Computed values

Q: What does rev-vdW-DF2 give for Al(EtCp)Cl adsorbed on Al-terminated Ni2Al3(10-11)?
A: The work function change on adsorption (one adsorbate per 1.21 nm²) is 0.11 eV and the highest harmonic wavenumber of the adsorbate is 3065 cm-1.